Computed values

When Ca2Co4GaSi3 in P4mm, No. 99 is calculated with r2SCAN meta-GGA, the average volume per atom is 15.2 Å³/atom. We ran r2SCAN meta-GGA on Hf2Sc3Si3 in Cmcm, No. 63 and found that its average volume per atom is 18.8 Å³/atom. We ran r2SCAN meta-GGA on BRh3 in P6_322, No. 182 and found that its average volume per atom is 12.5 Å³/atom. When thallium triiodide in Pnma, No. 62 is calculated with r2SCAN+rVV10, the average volume per atom is 39.4 Å³/atom. When Ag5PrZn in I-4m2, No. 119 is calculated with r2SCAN meta-GGA, the average volume per atom is 19.3 Å³/atom. When MnNiTe in F-43m, No. 216 is calculated with r2SCAN meta-GGA, the average volume per atom is 17.9 Å³/atom. We ran r2SCAN meta-GGA on BaFNSr in R3m, No. 160 and found that its average volume per atom is 20.8 Å³/atom. We ran r2SCAN meta-GGA on Cs2LaLuO4 in C2/m, No. 12 and found that its average volume per atom is 19.5 Å³/atom. We ran r2SCAN meta-GGA on CsF3V in R-3m, No. 166 and found that its average volume per atom is 17.0 Å³/atom. We ran r2SCAN meta-GGA on BC3N3Sr2 in R3m, No. 160 and found that its average volume per atom is 16.6 Å³/atom. We ran DFT (PBE) on FeO4Rb2Zn in I-4, No. 82 and found that its average volume per atom is 16.7 Å³/atom. When K3NiF6 in I4/m is calculated with r2SCAN+U, the average volume per atom is 15.6 Å³/atom.